{"formula": "a-InGaZnO4 model prepared by cooling at 270 K/ps", "case": "Zn atom (bonded to 4 O at 1.91 to 2.04 Å), quenched structure 8, no defects", "xc": "LAK on r²SCAN geometries", "remark": "such values missed their lab check; a learned potential made the glass", "electric quadrupole interaction constant C_Q(⁶⁷Zn) [MHz]": -26.0}